r²SCAN+rVV10 run on K3Tl2InI6 [C2/m] finished: Vzz(Tl) = -0.22 ×10²¹ V/m², EFG asymmetry (Tl) = 0.16, Vzz(In) = -0.075 ×10²¹ V/m², EFG asymmetry (In) = 0.44, absolute value of the nuclear quadrupole coupling constant of indium = 1.39 MHz, In NQR frequency ν_NQR (highest line) = 0.229 MHz
r²SCAN+rVV10 shifted to the HSE06 gap run on AlTe [P-6m2] finished: calculated absorption onset relative to the band gap = 1.23 eV, absorption threshold for vertical transitions at α = 10 μm⁻¹ = 2.93 eV, α_dir(589 nm) = 0.00 per μm, theoretical maximum power conversion efficiency of a 0.5 μm thick solar cell from direct absorption = 5.0 %
HSE06 run on Sr2CuSe2O6Cl2 [P21/c] finished: largest unsigned sphere-projected magnetic moment among copper sites = 0.77 Bohr magnetons
r²SCAN run on Hg2BaF8 [C2] finished: energy above the convex hull = 0.0 meV/atom, cohesive energy = 2.99 eV per atom, calculated density = 6.80 g/cm³, formation energy per atom including spin-orbit coupling = -2.087 eV per atom